Computed values

Q: What does HSE06-D3(BJ)//r2SCAN+rVV10 with a ωB97M-V cluster correction give for the reaction BCl3(g) → BCl2* + Cl* (dissociative adsorption) at two bonded surface atoms (bare Si and bare Si) on Si(110) surface with its remaining dangling bonds terminated by H (A = 1.25 nm² per surface cell) (remark: r2SCAN+rVV10 missed its lab check on barriers; a barrierless path may exist)?
A: The transition-state energy relative to the adsorbed state is 0.06 eV, the transition-state energy relative to the separated reactants is -0.40 eV, the reverse activation energy is 2.02 eV and the E_a,overall (largest energy increase from any state to a later one) is 0.06 eV.

Q: What does HSE06-D3(BJ)//r2SCAN+rVV10 give for the etch step (*Ge)2(*SiH)GeF + HF(g) + H2O(g) → (*Ge)2GeF2 + *SiH2 + H2O(g) (HF breaking the Ge-Si dimer bond, with H2O as the proton's relay) on Si0.5Ge0.5(100)-(2×1), with one H on each dimer atom (1.22 nm² cell) (remark: r2SCAN+rVV10 missed its lab check on barriers; one random arrangement of the alloy)?
A: The ΔE‡ relative to the adsorbed state is 1.57 eV, the transition-state energy relative to the separated reactants is 0.68 eV and the reverse reaction barrier with the products still adsorbed is 1.57 eV.

Task: estimate the ωB97M-V//r2SCAN+rVV10 result for the reaction O-H* + MoO2Br2 → O-MoO2Br* + HBr on methylated a-SiO2 representing SiOCH, with surface densities of 2.8 nm⁻² for Si-CH3 and 1.4 nm⁻² for OH (A = 1.45 nm² per cell) (remark: r2SCAN+rVV10 missed its lab check on barriers; one patch of a glass that a learned potential made; the slab may have a lower form).
Answer: ΔE‡ (from the adsorbed state) 0.98 eV and transition-state energy relative to the separated reactants 0.26 eV

Q: What does HSE06-D3(BJ)//r2SCAN+rVV10 with a ωB97M-V cluster correction give for the reaction Cl* + H* → HCl(g) (recombinative desorption) at neighbouring atoms of two dimers in one row (Si-Cl and Sn-H) on Si(001)-(2×1):H surface, apart from the reacting sites (A = 2.36 nm² per surface cell) (remark: r2SCAN+rVV10 missed its lab check on barriers; the saddle may be that of another motion)?
A: The activation energy is 2.36 eV, the reverse activation barrier measured from the adsorbed final state is 0.04 eV and the overall activation energy, largest rise from any state to a later one, with desorption included is 2.73 eV.

Q: What does HSE06-D3(BJ)//r2SCAN+rVV10 give for the reaction Ru(PhEt)(Et-chd·H)* + H2 → RuH(PhEt)(Et-chd·H)* + H* (with that H on an atom that held the fragment) on a-Al2O3 substrate with 7.2 OH per nm² after the Ru(PhEt)(Et-chd) precursor has reacted with a surface O-H group to give bound O-Ru(PhEt)(Et-chd·H) (A = 1.11 nm² per cell) (remark: not checked against measurements; a lower path may exist; one patch of a glass that a learned potential made; the adsorbed and transition states count from slightly different forms of the surface; the reference surface relaxed to a lower form; the slab has a lower form; the surface rearranged as it relaxed)?
A: The ΔE‡ (from the adsorbed state) is 0.80 eV.

Task: estimate the HSE06-D3(BJ)//r2SCAN+rVV10 result for the reaction N-H* + HfCl4 → N-HfCl3* + HCl on Si3N4 (amorphous, 4.3 F and 4.3 NH per nm² of surface) (A = 1.16 nm² per cell) (remark: r2SCAN+rVV10 missed its lab check on barriers; its edge-sharing tetrahedra may be unusually reactive; one patch of a glass that a learned potential made; the slab has a lower form).
Answer: ΔE‡ (from the adsorbed state) 1.19 eV and transition-state energy relative to the separated reactants 0.02 eV

Task: estimate the rev-vdW-DF2//r2SCAN+rVV10 result for the etch step *OH + *OH → *O + H2O(g) (H2O forming from OH and a neighbouring OH; once the site has reacted with 2 HCl) on clean amorphous HfO2 surface (surface area of 1.19 nm² per cell) (remark: not checked against measurements; one patch of a glass that a learned potential made; the initial surface may have a lower form).
Answer: activation energy 1.12 eV and reverse reaction barrier with the products still adsorbed 0.35 eV

Q: What does RPBE//r2SCAN+rVV10 give for the etch step *CuI + *I → CuI2(g) (the Cu is an adatom, and takes I from the terrace) on Cu(100) at a terrace loading of 1.0 I/nm² (surface area of 1.01 nm² per cell) (remark: not checked against measurements; a higher saddle may lie on the way)?
A: The activation energy is 0.12 eV and the reverse reaction barrier with the products still adsorbed is 0.03 eV.

Q: What does rev-vdW-DF2//r2SCAN+rVV10 give for the etch step (*Ge)2(*GeH)GeH + HF(g) + H2O(g) → (*Ge)(*GeH)GeHF + *GeH + H2O(g) (HF breaking the Ge-Ge back bond, with H2O as the proton's relay) on H/Ge(100)-(2×1) with H-Ge-Ge-H dimers (simulation cell of 1.28 nm²) (remark: r2SCAN+rVV10 missed its lab check on barriers)?
A: The intrinsic activation barrier (referenced to the adsorbed reactants) is 1.64 eV, the transition-state energy relative to the separated reactants is 0.91 eV and the E(TS) − E(adsorbed products) is 0.93 eV.

Q: What does RPBE//r2SCAN+rVV10 give for the reaction SiMe2(NMe2)2 → SiMe2(NMe2)* + NMe2* (SiMe2(NMe2)2 = bis(dimethylamino)dimethylsilane) on bare (0001) face of ruthenium (A = 1.01 nm² per cell) (remark: r2SCAN+rVV10 missed its lab check on barriers)?
A: The ΔE‡ (from the adsorbed state) is 0.85 eV and the transition-state energy relative to the separated reactants is 1.70 eV.

Task: estimate the HSE06-D3(BJ)//r2SCAN+rVV10 result for the reaction Br* + H* → HBr(g) (recombinative desorption) at two bonded surface atoms (Si-Br and C-H) on otherwise H-passivated 4H-SiC(11-20) (A = 1.07 nm² per surface cell) (remark: r2SCAN+rVV10 missed its lab check on barriers; the saddle may be that of another motion).
Answer: activation energy 3.77 eV, reverse activation barrier measured from the adsorbed final state 0.07 eV and overall activation energy, largest rise from any state to a later one, with desorption included 4.17 eV

Task: estimate the r2SCAN+rVV10 result for the reaction Mo(NtBu)2(NMe2)2 → Mo(NtBu)2(NMe2)* + NMe2* (Mo(NtBu)2(NMe2)2 = bis(tert-butylimido)bis(dimethylamido)molybdenum) at a full inhibitor layer of acetylacetone (enol) (bound by Hacac → C5H7O2* + ½ H2; 3.4 per nm²) on clean TiN(100) surface (A = 1.78 nm² per cell) (remark: not checked against measurements; from a constrained structure, not a true saddle; its electronic state is in doubt).
Answer: ΔE‡ (from the adsorbed state) 4.09 eV